[PBEsol] In2N3P2Sc3 (space group #12) (remark: doubtful: the cell and its end members may not have kept one structure): formation energy referenced to the C2/m phases of In2Sc3N5 and In2Sc3P5 = 198.1 meV per atom
[SOGGA] In2NP4Sc3 (space group #8) (remark: doubtful: it includes the strain energy of another functional's geometry): formation energy referenced to the C2/m phases of In2Sc3N5 and In2Sc3P5 = 85.28 meV per atom
[SOGGA] In2N2P3Sc3 (space group #12) (remark: doubtful: it includes the strain energy of another functional's geometry): formation energy referenced to the C2/m phases of In2Sc3N5 and In2Sc3P5 = 156.1 meV per atom